compound & symmetry & case & functional & remark & result & expt. \\
\hline
free-standing ZrO$_2$ slab (parent phase: polar orthorhombic Pca21, orientation: (111), cation layers: 6) & - & P ∥ c, 1 × (OH⁻ at +P, H⁺ at −P), 2 Gd_Zr + 1 V_O per 46 Å² cell, dopants in the +P surface cation layer & LDA on r2SCAN+rVV10 geometries & not checked against measurements; includes a lasting rearrangement of the host; sensitive to the arrangement of H & vacuum-level offset of the doped film minus that of the undoped film (positively polarized surface relative to negatively polarized surface) -0.80 eV & - \\
clean (100) surface of MgO & - & Hf atom (bonded to 4 N, and to O of the surface) of intact adsorbed Hf(NEtMe)4, areal coverage of 0.71 per square nanometer & r2SCAN ΔSCF on r2SCAN+rVV10 geometries & not checked against measurements; less sure for a transition metal in a compound & Hf 4f7/2 binding energy shift relative to Hf bonded to 4 N in gas-phase Hf(NEtMe)4 0.01 eV; ΔBE_initial(Hf 4f7/2) vs. Hf bonded to 4 N in gaseous Hf(NEtMe)4 0.82 eV; final-state part of the Hf 4f7/2 CLS vs. Hf bonded to 4 N in gas-phase TEMAH -0.81 eV & - \\
amorphous In-Ga-Zn oxide (In:Ga:Zn = 3:2:1) & - & Ga atom (neighbours O at 1.80, 1.88 and 2.01 Å; H at 1.57 Å; nearest metal In at 3.18 Å; 1.57 Å from the defect) at an O vacancy holding one H (charge -1; as H on metal; the missing O was bonded to 1 In, 1 Ga and 2 Zn; nearest metals Ga at 1.8 Å, Zn at 2.1 Å, In at 2.4 Å, Zn at 2.7 Å and Ga at 3.2 Å) & HSE06 on r2SCAN geometries & such values missed their lab check; a learned potential made the glass; it may ionize in a larger cell; metals trap two of the electrons, and in HSE06 such forms are almost never as stable as charge +1; the sign means little, as η is near 1 & nuclear quadrupole coupling constant C_Q of ⁷¹Ga -27.3 MHz; asymmetry η$_Q$ of the quadrupole coupling tensor 0.93 & - \\
reactant complex of the gas-phase oxidative addition Ir(Me-amd)(CO) + SiH2Cl2 → Ir(Me-amd)(SiH2Cl)Cl(CO) & - & singlet; Me-amd: N,N'-dimethylacetamidinate & r2SCAN-D4//ωB97X-D3(BJ) & not checked against measurements & enthalpy relative to the separated reactants at 298 K -19.0 kJ mol⁻¹ & - \\
bare anatase TiO$_2$(101) slab & - & ordered monolayer of the carboxylic acid C12H22O2 (R-COOH → RCOO* + H*, R = undec-10-enyl, H* on a surface anion), Γ = 5.17 molecules nm⁻², 2/cell & BEEF-vdW on rev-vdW-DF2 geometries & not checked against measurements & ΔE$_{rxn}$ per molecule (vs uncoated surface + gas, negative if favourable) -1.32 eV & - \\
uncovered (0001) face of cobalt & - & surface Co atom (bonded to 9 Co, and to N of the adsorbate; 0.2 Å above the adsorbate-free surface's top heavy atom) beside intact adsorbed HNMe2, areal coverage of 1.19 per square nanometer & RPBE ΔSCF on r2SCAN+rVV10 geometries & its lab check passed, but had no case like this; about the mean of a spin-split line & Co 2p3/2 BE shift from the substrate signal -0.11 eV & - \\
copper dialuminide (CuAl$_2$) & I4/mcm & Hf randomly substituted for Al, concentration 4% on the aluminum sublattice, 2.9 per 100 sites overall & PBEsol & many defects may have changed form on relaxing & DOS at E$_F$ 0.34 states/(eV atom) & - \\
W & Im-3m & (211) surface, unreconstructed & LDA on rescaled PBEsol geometries & not checked against measurements & work function 4.61 eV & work function = 4.5 eV ((211) face, photoelectric) \\
bare GaAs(110) slab & - & etch step (*As)(*Br)GaBr2 → the surface without it + GaBr3(g) (GaBr3 leaving; once the site has reacted with 3 Br2), 1.35 nm² surface cell & HSE06-D3(BJ)//r2SCAN+rVV10 & its k-points omit Γ, so the gap may be too wide & calculated energy gap E$_g$ of the thin slab with its surface states prior to the reaction 1.95 eV; E$_{HOMO}$ (slab, before reaction, vs. vacuum) -6.42 eV; energy of the lowest unoccupied state of the initial slab, referenced to vacuum -4.48 eV; calculated electronic gap of the thin product slab (surface states included, no gas-phase products present) 1.94 eV; highest occupied eigenvalue of the reacted slab, referenced to the vacuum level, with no gas-phase products present -5.92 eV; slab LUMO energy vs. vacuum after reaction, with any gas-phase product removed -3.98 eV & - \\
bilayer of MoSiGeN4 (N-Si-N-Mo-N-Ge-N from the bottom) on MoSi2N4 with its upper layer shifted 1/6 of the cell's long diagonal from AbBcBbA AcCbCcA stacking & - & sites lettered from the bottom, anions in capitals, strained to a common lattice, AbBcBbA BaAcAaB is at 1/3 & r2SCAN+rVV10 & not checked against measurements & ΔE relative to AbBcBbA BaAcAaB stacking 56.05 meV per unit cell; distance from the top atomic plane of the lower layer to the bottom atomic plane of the upper layer 3.223 Å; electrostatic potential offset between vacuum plateaus (top minus bottom) -581.2 mV & - \\
α-quartz SiO$_2$(10$\bar{1}$0) surface with 7.6 vicinal Si-OH groups per nm² & - & etch step (*O)3SiF + Cl2(g) → (*O)2SiClF + *OCl (Cl2 breaking the Si-O back bond), 1.31 nm² surface cell & HSE06-D3(BJ)//r2SCAN+rVV10 with a ωB97M-V cluster correction & not checked against measurements; the reference surface relaxed to a lower form & pre-reaction adsorption energy (negative = favorable) -0.32 eV; reaction energy from separated reactants to product 2.48 eV & - \\
monoclinic hafnium oxide & P2$_1$/c & Ba$_\text{Hf}$-N$_\text{O}$, charge +2, spin 1/2, on the O site with 3 Hf at a mean 2.08 Å, about C1 symmetry, nucleus: O with 3 Hf at 2.06 to 2.10 Å, 2.53 Å from the atom with the most spin & PBEsol on HSE06 geometries & - & isotropic hyperfine parameter a for ¹⁷O -5.20 MHz; anisotropic part b of the ¹⁷O hyperfine interaction (A∥ = a$_{iso}$ + 2b) -5.04 MHz; eQV_zz/h at the ¹⁷O nucleus -0.89 MHz; integrated spin magnetization in the atom's Voronoi volume 0.031 electrons & - \\
Tc-doped 2H-MoSe$_2$ (P63/mmc) with 4.17% of Mo sites substituted (6.7×10²⁰ cm⁻³) & - & layered bulk, q = 0 dopants in a periodic supercell, cell fixed at the host r2SCAN+rVV10 lattice, dopant site mm2, spin-orbit coupling not included & LAK on r2SCAN+rVV10 geometries & not checked against measurements & calculated undoped band-gap energy E$_{g0}$ 1.063 eV & - \\
t-zirconia & - & Co$_\text{Zr}$, μ$_i$ = μ$_i$(pure element) for every species & rev-vdW-DF2 with HSE06 band edges & not checked against measurements & defect formation energy at mid-gap 8.47 eV; q minimizing the formation energy E$_f$(q) at E$_F$ = E$_g$/2 above the VBM -2 e & - \\
reaction Rh(hfac)(CO)2* + H* → Rh(CO)2* + Hhfac* on Rh(211) & - & Hhfac: hexafluoroacetylacetone (enol), hfac: hexafluoroacetylacetonate & rev-vdW-DF2 & this method puts whole depositions too far uphill & reaction energy at infinite separation of the adsorbed species -0.34 eV & - \\
InP & F-43m & Cu on In's site at the P core of the Lomer edge dislocation, Burgers vector 1/2⟨110⟩, line along ⟨110⟩, glide plane (001), core structure: 5/7 ring, one defect per 16.7 Å of line & r²SCAN & this method missed its lab check in Si; includes the potential of a charged line, which depends on the cell; the crystal between the cell's cores is strongly sheared & binding energy to the dislocation (positive = attractive) for a mid-gap Fermi level, charge state -1 at the core and -2 in the bulk 1.02 eV; E$_b$ to the dislocation (q = -1, E$_b$ > 0 attractive) 1.02 eV; E$_b$ to the dislocation (q = -2, E$_b$ > 0 attractive) 0.81 eV & - \\